DFT results

Within r2SCAN, aluminum replacing silicon at the Shockley partial of 90° character in cubic silicon (Si) (space group Fd-3m, No. 227) (Burgers vector 1/6⟨112⟩, line along ⟨110⟩, glide plane (111), core structure: glide set, with the double-period reconstruction, one defect per 15.4 Å of line) (remark: this method missed its lab check) is found to have a binding energy to the dislocation in charge state -1 (positive = attractive) of 0.49 eV.